DFT results

Experimentally, unstrained AlN (P63mc) has an electron mobility of 426 cm²/(V s) and a hole mobility of 14 cm²/(V s) (298 K). PBEsol on HSE06 bands + SOC predicts that wurtzite AlN (P63mc) (+0.75% uniaxial strain along [11-20]) has a directionally averaged electron mobility at 300 K of 792.5 cm²/(V s), a μe along the stress axis at 300 K of 927.2 cm²/(V s), a mean electron mobility transverse to the applied stress at 300 K of 725.1 cm²/(V s), a directionally averaged hole mobility at 300 K of 71.27 cm²/(V s), a μh along the stress axis at 300 K of 29.11 cm²/(V s) and a μp (⊥ stress, avg., 300 K) of 92.34 cm²/(V s).
PBEsol on HSE06 bands + SOC gives Ga2AlBN4 (P-42m) a directionally averaged electron mobility at 300 K of 883.3 cm²/(V s), a μe,ab (300 K) of 859.2 cm²/(V s), a 300 K electron mobility along the crystallographic c-axis of 931.5 cm²/(V s), an average in-plane electron mobility at 300 K (strain plane) of 859.2 cm²/(V s), a μe,⊥(300 K) along the strain-plane normal of 931.5 cm²/(V s) and a directionally averaged hole mobility at 300 K of 74.09 cm²/(V s).
Experimentally, ZnSe (F-43m) has an electron mobility of 530 cm²/(V s) (zincblende, 298 K) and a hole mobility of 28 cm²/(V s) (298 K). PBEsol on HSE06 bands + SOC gives cubic ZnSe a directionally averaged electron mobility at 300 K of 795.8 cm²/(V s) and a directionally averaged hole mobility at 300 K of 77.33 cm²/(V s).
PBEsol on HSE06 bands + SOC predicts that antifluorite Na2Te (+1.6% uniaxial strain along [110]) has a directionally averaged electron mobility at 300 K of 124.3 cm²/(V s), a μe along the stress axis at 300 K of 123.3 cm²/(V s) and a mean electron mobility transverse to the applied stress at 300 K of 124.8 cm²/(V s).